| Formula | Symmetry | System | Functional | Result |
|---|---|---|---|---|
| delta′-LiAl3 | - | - | DFT (r2SCAN) | electronic density of states near the Fermi level (within about 0.2 eV) 0.299 states/eV per atom; ⟨v_F⟩ 12.20 10⁵ m/s; direction-averaged Drude plasma frequency 8.795 eV; direction-averaged ρλ 8.257 10⁻¹⁶ Ω m² |
| PtCu | I41/amd | - | DFT (r2SCAN) | electronic density of states near the Fermi level (within about 0.2 eV) 0.721 states/eV per atom; ⟨v_F⟩ 3.047 10⁵ m/s; direction-averaged Drude plasma frequency 4.402 eV; unscreened plasma energy in the basal plane 4.325 eV; direction-averaged ρλ 13.30 10⁻¹⁶ Ω m²; in-plane ρλ product 14.69 10⁻¹⁶ Ω m² |
| LuS | Fm-3m | on the lattice of ScS | DFT (PBEsol) | electronic density of states near the Fermi level (within about 0.2 eV) 0.358 states/eV per atom; ⟨v_F⟩ 10.66 10⁵ m/s; direction-averaged Drude plasma frequency 8.010 eV; direction-averaged ρλ 8.416 10⁻¹⁶ Ω m² |
| kotulskite (palladium monotelluride) | - | - | WC+SOC | electronic density of states near the Fermi level (within about 0.2 eV) 0.476 states/eV per atom; ⟨v_F⟩ 5.688 10⁵ m/s |